Simulation summary

Compound & Symmetry & Theory & Result \\
\hline
monoclinic Er$_{2}$OS$_{2}$ & No. 14 & r2SCAN & distance between the nearest erbium and oxygen atoms 2.22 Å; distance between the nearest erbium and sulfur atoms 2.70 Å \\
monoclinic YAgS$_{2}$ & No. 10 & r2SCAN & distance between the nearest silver and sulfur atoms 2.48 Å; distance between the nearest yttrium and sulfur atoms 2.73 Å \\
tetragonal Y$_{2}$CoAl$_{4}$Ge$_{2}$ & No. 139 & r2SCAN & distance between the nearest cobalt and aluminum atoms 2.42 Å; distance between the nearest aluminum and germanium atoms 2.80 Å; distance between the nearest yttrium and germanium atoms 2.94 Å \\
monoclinic C$_{7}$H$_{5}$MgNO$_{5}$ & No. 14 & r²SCAN+rVV10 & distance between the nearest hydrogen and oxygen atoms 0.97 Å; distance between the nearest hydrogen and carbon atoms 1.08 Å; distance between the nearest carbon and oxygen atoms 1.25 Å; distance between the nearest nitrogen and carbon atoms 1.33 Å; shortest C–C bond length 1.39 Å; distance between the nearest magnesium and oxygen atoms 2.01 Å \\
monoclinic TlP$_{2}$IO$_{8}$ & No. 12 & r2SCAN & distance between the nearest phosphorus and oxygen atoms 1.48 Å; distance between the nearest iodine and oxygen atoms 2.06 Å; distance between the nearest thallium and oxygen atoms 2.93 Å \\
triclinic C$_{15}$H$_{12}$Cl$_{2}$O$_{2}$ & No. 2 & r²SCAN+rVV10 & distance between the nearest hydrogen and oxygen atoms 1.01 Å; distance between the nearest carbon and hydrogen atoms 1.08 Å; distance between the nearest carbon and oxygen atoms 1.23 Å; shortest C–C bond length 1.39 Å; distance between the nearest carbon and chlorine atoms 1.74 Å \\
monoclinic CaZn$_{2}$Cl$_{6}$ & No. 12 & r²SCAN+rVV10 & distance between the nearest zinc and chlorine atoms 2.22 Å; distance between the nearest calcium and chlorine atoms 2.68 Å \\
orthorhombic Ba$_{4}$Y$_{2}$Cu$_{5}$PdO$_{14}$ & No. 69 & r²SCAN+U & distance between the nearest copper and oxygen atoms 1.85 Å; distance between the nearest palladium and oxygen atoms 1.95 Å; distance between the nearest yttrium and oxygen atoms 2.39 Å; distance between the nearest barium and oxygen atoms 2.75 Å \\
monoclinic Fr$_{2}$HgI$_{4}$ & No. 11 & r²SCAN+rVV10 & distance between the nearest mercury and iodine atoms 2.78 Å; distance between the nearest francium and iodine atoms 3.84 Å \\
tetragonal BaRhPdSb$_{2}$ & No. 129 & r2SCAN & distance between the nearest rhodium and antimony atoms 2.67 Å; distance between the nearest palladium and antimony atoms 2.74 Å; distance between the nearest barium and palladium atoms 3.52 Å \\
monoclinic Na$_{3}$NpPu$_{2}$Te$_{6}$ & No. 12 & r²SCAN+rVV10 & distance between the nearest plutonium and tellurium atoms 3.15 Å; distance between the nearest neptunium and tellurium atoms 3.16 Å; distance between the nearest sodium and tellurium atoms 3.23 Å \\
trigonal Zr$_{2}$Ni$_{3}$AgAl$_{2}$ & No. 156 & r2SCAN & distance between the nearest nickel and aluminum atoms 2.44 Å; distance between the nearest zirconium and nickel atoms 2.57 Å; distance between the nearest silver and aluminum atoms 2.62 Å \\
hexagonal Sc$_{6}$RuTe$_{2}$ & No. 189 & r2SCAN & distance between the nearest scandium and ruthenium atoms 2.66 Å; distance between the nearest scandium and tellurium atoms 3.01 Å \\
orthorhombic La$_{3}$Bi$_{2}$Sb & No. 71 & r²SCAN+rVV10 & distance between the nearest lanthanum and antimony atoms 3.27 Å; distance between the nearest lanthanum and bismuth atoms 3.30 Å \\
rhombohedral Sr$_{2}$Zn$_{15}$Ga$_{2}$ & No. 166 & r2SCAN & shortest Ga–Ga bond length 2.57 Å; shortest Zn–Zn bond length 2.59 Å; distance between the nearest strontium and gallium atoms 3.15 Å \\
orthorhombic PrTeI & No. 59 & r²SCAN+rVV10 & distance between the nearest praseodymium and iodine atoms 3.17 Å; distance between the nearest praseodymium and tellurium atoms 3.25 Å \\